DFT results

Q: What does transition-state theory on rev-vdW-DF2//r²SCAN+rVV10 give for the etch step (*O)2(*SiCl)SiCl + HCl(g) → (*O)2SiCl2 + *SiHCl (HCl breaking the Si-Si dimer bond; O inserted in two of its back bonds) on mono-Cl-terminated Si(100)-(2×1) (one Cl bonded to each dimer atom) (1.18 nm^2 surface supercell) (remark: r2SCAN+rVV10 missed its lab check on barriers)?
A: The log10 of the reaction rate per free site (s⁻¹) from the gas at 1 Torr and 25 °C is -23.3, the log10 of the reaction rate per free site (s⁻¹) from the gas at 1 Torr and 250 °C is -12.1, the log10 of the reaction rate per free site (s⁻¹) from the gas at 1 Torr and 600 °C is -6.0 and the log10 k (k in s⁻¹) at 25 °C, starting from the adsorbed state is -16.3.

Q: What does r²SCAN on r²SCAN+rVV10 geometries give for reacted XeF2 (split into Xe (on Ru) and 2 × F (on Ru)) on pristine ruthenium (0001) substrate (adsorption density 0.99 nm⁻²) (remark: other products may be lower)?
A: The work function after adsorption is 4.76 eV.

Task: estimate the DFT (r2SCAN) result for diamond-structure Si (Fd-3m) in which Al replaces 0.463% of the atoms (N_Al = 2.3×10²⁰ cm⁻³) (periodic dopants in the neutral charge state, lattice vectors of the r2SCAN-relaxed undoped host, spin-orbit effects omitted) (remark: not checked against measurements).
Answer: depth of the Fermi level below the VBM 0.110 eV and εc − εF 0.857 eV

Task: estimate the DFT (r2SCAN) result for germanium (Ge) (Fd-3m, No. 227) (compressed along the [110] axis, cell otherwise free to relax).
Answer: interatomic distance of the Ge-Ge neighbours stretched most by the load at 0% strain in compression 2.460 Å, interatomic distance of the Ge-Ge neighbours stretched most by the load at 0.8% strain in compression 2.459 Å, interatomic distance of the Ge-Ge neighbours stretched most by the load at 2% strain in compression 2.458 Å, interatomic distance of the Ge-Ge neighbours stretched most by the load at 4% strain in compression 2.455 Å, interatomic distance of the Ge-Ge neighbours stretched most by the load at 6% strain in compression 2.452 Å and interatomic distance of the Ge-Ge neighbours stretched most by the load at 8% strain in compression 2.451 Å

Task: estimate the HSE06-D3(BJ)//r²SCAN+rVV10 result for dichlorobis(cyclopentadienyl)hafnium adsorbed on a full inhibitor layer of (dimethylamino)trimethylsilane (bound by SiMe3(NMe2) + H* → SiC3H9* + C2H7N; 2.8 per nm²) on amorphous SiO2 surface bearing 4.1 OH groups per nm² (simulation cell cross-section 1.45 nm²) (remark: not checked against measurements; one patch of a glass that a learned potential made; the slab has a lower form).
Answer: E_ads of the molecule (negative = bound) -0.73 eV

Q: What does harmonic transition-state theory on rev-vdW-DF2 give for the reaction (MeCp)* + O* → cyclo[C(CH2)CHCHCHCH]* + OH* on Pt(111) (remark: this method missed its lab check on barriers; the barrier may be too low, as DFT didn't follow the whole path)?
A: The log10 of the forward rate constant in site⁻¹ s⁻¹ at 200 °C and unit coverages is 4.9, the log10 of the forward rate constant in site⁻¹ s⁻¹ at 300 °C and unit coverages is 6.3, the log10 of the forward rate constant in site⁻¹ s⁻¹ at 400 °C and unit coverages is 7.2 and the lg(k_rev/s⁻¹) at 300 °C, site-normalised, unit coverages is 3.5.

Task: estimate the PBEsol (partly with r²SCAN force constants) + T-matrix and Boltzmann transport result for a molybdenum-for-aluminum substitution in wurtzite aluminum nitride (charge state +3, free-carrier scattering neglected, defect concentration 1 × 10²⁰ cm⁻³, directionally averaged) (remark: the same calculation in r2SCAN missed its lab check on dopants that give free carriers; the defect's scattering is probably a little low; from a small supercell, whose images affect the defect strongly).
Answer: phonon thermal conductivity at 200 K 152 W/(m K), phonon thermal conductivity at 400 K 87.5 W/(m K) and phonon thermal conductivity at 600 K 65.0 W/(m K)

Q: What does r²SCAN on r²SCAN+rVV10 geometries give for an O atom (in C12H15HfO; bonded to H and Hf, and to Hf of the surface; donating an H bond to O) of the adsorbed product of the step O-Hf(MeCp)2(OMe)* + H2O → O-Hf(MeCp)2(OH)* + MeOH (earlier: Hf(MeCp)2Me(OMe) binds at O-H and loses Me as CH4) on hydroxylated (-111) face of monoclinic-phase HfO2 bearing 2.3 terminal and 2.3 bridging OH groups per square nanometer (adsorption density 0.76 nm⁻²) (remark: the product may have lower forms)?
A: The net Bader charge of the oxygen atom in the ground state is -1.33 e, the Bader charge of O with the core hole (hole charge included) is -0.88 e and the change in adsorbate Bader electron population from the ground state to the core-hole state (overestimates electron transfer) is 0.21.

Q: What does transition-state theory on ωB97M-V//r²SCAN+rVV10 give for (dimethylamino)trimethylsilane adsorbed on amorphous Ta2O5 surface bearing 4.7 OH groups per nm² (simulation cell cross-section 1.27 nm²) (remark: not checked against measurements; one patch of a glass that a learned potential made; the slab has a lower form)?
A: The activation energy of non-dissociative desorption at 250 °C (Arrhenius) is 1.35 eV, the log10 of the rate coefficient for molecular desorption in s⁻¹ at 150 °C is 4.0, the log10 of the rate coefficient for molecular desorption in s⁻¹ at 250 °C is 7.1, the log10 of the rate coefficient for molecular desorption in s⁻¹ at 350 °C is 9.1 and the log10 of the rate coefficient for molecular desorption in s⁻¹ at 450 °C is 10.6.

Q: What does r²SCAN+rVV10 give for the etch reaction ScF3(s) + CH4(g) → ScF2(CH3)(g) + HF(g) of bulk ScF3 (Pm-3m)?
A: The ΔE_rxn per atom removed (overall reaction) is 6.42 eV.

Task: estimate the HSE06 on r²SCAN geometries result for Si3Ge:In (P-4m2, [In] = 7.5×10²⁰ cm⁻³, 6.25% of Ge sites) (ordered-alloy model without spin-orbit coupling, periodic arrangement of neutral dopant atoms, undoped bulk r2SCAN cell dimensions) (remark: not checked against measurements).
Answer: number of valence-band holes per acceptor 1 and calculated bandgap of the undoped material 0.908 eV

Q: What does PBE0-D3(BJ) give for the gas-phase reaction ZrCl3(NHtBu) → ZrCl3(NH2) + Me2C=CH2 (remark: not checked against measurements)?
A: The HTS − H_reactants at 298 K, single step is 253.3 kJ/mol and the one-step activation entropy at 298 K and 1 bar is 20 J/(mol K).

Q: What does hybrid DFT (HSE06) give for an arsenic-for-gallium substitution in zinc-blende gallium(III) phosphide (uncharged) (remark: from a small supercell, whose images affect the defect strongly)?
A: The d_As–P (4 nearest P) is 2.49 Å.

Task: estimate the scalar-relativistic r²SCAN result for an isolated Na⁰–Mg⁰ atom pair (lowest-energy electronic state found).
Answer: HOMO energy at 2.4 Å -2.90 eV, HOMO energy at 2.6 Å -2.93 eV, HOMO energy at 2.8 Å -2.96 eV and HOMO energy at 3 Å -3.00 eV

Task: estimate the RPBE on r²SCAN+rVV10 geometries result for a ferroelectric Pca2_1 Hf0.5Zr0.5O2(111) film sandwiched between Ru(0001) electrodes under short-circuit conditions (6 cation planes thick, ordered alloy, hcp Ru strained to fit the film, abrupt single-domain model, polarization counted from cubic fluorite, with Ta in place of all the outermost cations and 1/2 O added for each outermost cation at its top interface, at the bottom electrode) (remark: the same calculation in r2SCAN+rVV10 missed its lab check; includes any change in the interface's bonding).
Answer: change in electron Schottky barrier height on polarization reversal (P away from minus toward the electrode) -0.32 eV

Q: What does transition-state theory on r²SCAN+rVV10 (no better than guessing on published processes) give for the initial uptake of (ethylcyclopentadienyl)(pyrrolyl)ruthenium after the inhibitor aniline (100 Pa; a layer with a one-molecule gap in each cell wherever it stays) on clean Ru(0001) compared with amorphous SiO2 with an OH density of 4.1 nm⁻² (P_prec = 10 Pa) (remark: this method missed its lab check on sticking probabilities; first steps on ideal surfaces, not a film's selectivity; one patch of a glass that a learned potential made; the limits are for a further step that takes 1 s or no time; the slab has a lower form; this approach missed its lab check on selectivity; uptake on Ru(0001) may be too high; uptake on SiO2 is rough)?
A: The lower bound on the orders of magnitude by which uptake is faster on Ru(0001) than on SiO2 at 150 °C is 0.0 and the upper limit of the log10 uptake-rate ratio Ru(0001)/SiO2 at 150 °C is 7.1.

Q: What does optB88-vdW//rev-vdW-DF2 give for adsorbed Al(CH3) on the (110) surface of molybdenum (cell cross-section 1.12 nm^2) (remark: not checked against measurements)?
A: The E_form per adsorbate (mean, 0.9 nm⁻², reference states Al(s), CH4(g), H2(g)) is -0.73 eV, the E_form per adsorbate (mean, 3.6 nm⁻², reference states Al(s), CH4(g), H2(g)) is -0.92 eV, the E_form per adsorbate (mean, 7.1 nm⁻², reference states Al(s), CH4(g), H2(g)) is -0.95 eV, the E_form per adsorbate (mean, 8.9 nm⁻², reference states Al(s), CH4(g), H2(g)) is -0.91 eV, the E_form per adsorbate (mean, 9.8 nm⁻², reference states Al(s), CH4(g), H2(g)) is -0.75 eV and the E_form per adsorbate (mean, 10.7 nm⁻², reference states Al(s), CH4(g), H2(g)) is -0.64 eV.

Task: estimate the CCSD(T)//ωB97X-D3(BJ) result for electron-impact ion-pair formation from gas-phase SnCl(OH)2 yielding SnCl(OH)⁺ and OH⁻ (remark: not checked against measurements).
Answer: minimum energy thermochemically required for the reaction at 0 K 9.83 eV

Q: What does B2GP-PLYP-D3(BJ)//ωB97X-D3(BJ) give for the gas-phase dissociative ionization e⁻ + GeClBr2 → GeClBr + Br⁺ + 2 e⁻ (remark: not checked against measurements)?
A: The minimum energy thermochemically required for the reaction at 0 K is 13.12 eV.

Task: estimate the r²SCAN+rVV10 result for the reaction N-H* + Si3H8 → N-SiH2(SiH3)* + SiH4 on a-Si2N2O with NH2, OH and NH surface densities of 1.7, 3.4 and 3.4 nm⁻² (simulation cell cross-section 1.18 nm²) (remark: its edge-sharing tetrahedra may be unusually reactive; one patch of a glass that a learned potential made; the slab has a lower form).
Answer: d_Si-N (new bond, product state) 1.74 Å

Q: What does r²SCAN+rVV10 give for a 5-layer stack of BN in Ab Bc Ab Ba Ac stacking (sites lettered from the bottom, anions in capitals)?
A: The perpendicular separation of neighbouring atomic planes across the gap between layers 1 and 2 from the bottom is 3.277 Å, the perpendicular separation of neighbouring atomic planes across the gap between layers 2 and 3 from the bottom is 3.261 Å, the perpendicular separation of neighbouring atomic planes across the gap between layers 3 and 4 from the bottom is 3.269 Å and the perpendicular separation of neighbouring atomic planes across the gap between layers 4 and 5 from the bottom is 3.275 Å.

Task: estimate the ωB97X-D3(BJ) result for the pre-reactive complex in the gas-phase reaction of TiF4 with (CH3)3CNH2 forming Ti((CH3)3CNH)F3 and HF (calculated as a singlet).
Answer: Ti-F internuclear distance for the bond broken in going from reactants to products 1.77 Å, Mayer bond order of the Ti–F bond broken in the reaction 0.92, H-N internuclear distance for the bond broken in going from reactants to products 1.02 Å, Mayer bond order of the H–N bond broken in the reaction 0.96, r(Ti–N) for the bond made in the reaction 2.31 Å and Ti-N MBO (bond formed on reaction) 0.39

Task: estimate the r²SCAN on r²SCAN+rVV10 geometries result for one H2O molecule in amorphous H12Si108 (a-Si:H, 10 at.% H) (in the bottleneck ring (10 Si) of one supercell, centered 1.92 Å from the nearest atom of the undistorted network, nearest contact 1.86 Å (O–Si)) (remark: not checked against measurements; a learned potential made the glass; for the intact gas, which may also react with the glass; the gas is partly an ion, which semilocal DFT favours; a lower path may be missing).
Answer: energy barrier for permeation from the gas phase to the highest saddle point on the most favourable path through the glass 3.44 eV and overall diffusion barrier along the optimal minimum-energy path (MEP) through the glass, referenced to the lowest-energy site 3.79 eV

Task: estimate the harmonic transition-state theory on r²SCAN+rVV10//rev-vdW-DF2 result for Al(CH3)3Br* → Al(CH3)3* + Br* on W(110) (remark: the same calculation in rev-vdW-DF2 missed its lab check on barriers; no saddle, as the path falls straight to the products; further bonds break past the saddle).
Answer: lg(k_rev/s⁻¹) at 300 °C, site-normalised, unit coverages 11.7

Q: What does transition-state theory on optB88-vdW//r²SCAN+rVV10 give for H2 adsorbed on a full inhibitor layer of (dimethylamino)trimethylsilane (bound by SiMe3(NMe2) + H* → SiC3H9* + C2H7N; 2.0 per nm²) on (0001) surface of β-Si3N4 with 6.0 OH and 6.0 NH groups per square nanometre (simulation cell cross-section 1.50 nm²) (remark: r2SCAN+rVV10 missed its lab check on layers' densities and losses; the slab has a lower form)?
A: The log10 of the rate coefficient for molecular desorption in s⁻¹ at 150 °C is 12.1, the log10 of the rate coefficient for molecular desorption in s⁻¹ at 250 °C is 12.0, the log10 of the rate coefficient for molecular desorption in s⁻¹ at 350 °C is 12.0 and the log10 of the rate coefficient for molecular desorption in s⁻¹ at 450 °C is 11.9.

Q: What does RPBE//rev-vdW-DF2 give for the decomposition of adsorbed CNH2 to adsorbed NH2 and adsorbed atomic carbon over the Mo/N-terminated (001) surface of β-Mo2N?
A: The forward barrier Ea,fwd, referenced to the adsorbed reactant is 0.56 eV.

Task: estimate the PBE0-D3(BJ) result for the gas-phase reaction MoOI2 → MoOI + I (remark: not checked against measurements).
Answer: ΔrH(298 K) 302.3 kJ/mol and entropy change of the reaction at 298 K and 1 bar 130 J/(mol K)

Q: What does r²SCAN+rVV10 give for GaCl3 on the unhydroxylated clean wz-ZnO(10-10) surface (undissociated, 0.75 molecules/nm²)?
A: The shortest Cl-Zn bond length between adsorbate and surface is 2.37 Å, the shortest Ga-O bond length between adsorbate and surface is 1.96 Å and the maximum change in Ga–Cl bond length upon adsorption is 0.250 Å.

Task: estimate the ωB97M-V/SMD//B3LYP-D4 with 12 explicit outer waters and a learned potential's vibrations result for the aqueous conversion of [Zn(NH3)(OH)(H2O)4]⁺ (octahedral, singlet) to [Zn(NH3)(OH)(H2O)2]⁺ (tetrahedral, singlet) (any H2O consumed or released counted as liquid water) (remark: not checked against measurements; unsure by about 10 kJ/mol).
Answer: standard Gibbs energy change at 25 °C 16.0 kJ/mol

Task: estimate the PBE0-D3(BJ)//ωB97X-D3(BJ) result for the gas-phase protolysis WH2Cp2 + HI → WHCp2I + H2 (remark: the same calculation in ωB97M-V missed its lab check on activation energies).
Answer: ΔH‡ (298 K, singlet path, vs. separated reactants) 78.1 kJ/mol

Task: estimate the HSE06 on r²SCAN geometries result for an O atom (bonded to 4 Zn; 3.55 Å from the defect) at interstitial H (charge -1; as a hydroxyl; nearest metals Zn at 2.5 Å, Zn at 2.6 Å, In at 2.6 Å, In at 2.8 Å and Ga at 2.9 Å) in glassy InGaZnO4 (remark: such values missed their lab check; a learned potential made the glass; metals trap two of the electrons, and in HSE06 such forms are almost never as stable as charge +1; includes a lasting rearrangement of the glass).
Answer: electric quadrupole coupling constant C_Q of the O-17 nucleus 2.72 MHz

Q: What does PBEsol + Landauer transport give for S at the asymmetric 52.2° grain boundary (3 -4 0)/(2 -11 10) (Σ75) in fcc Rh (lowest arrangement found, 3.69 solute atoms per nm²) (remark: the same calculation in r2SCAN missed its lab check on pure metals' clean boundaries)?
A: The solute contribution to the specific grain boundary resistance is 0.111 fΩ m², the RA product is 0.534 fΩ m², the average electron reflection coefficient, incident from the (3 -4 0) grain is 55.5 %, the average electron reflection coefficient, incident from the (2 -11 10) grain is 55.0 % and the areal Landauer conductance is 1.035 ×10¹⁵ S/m².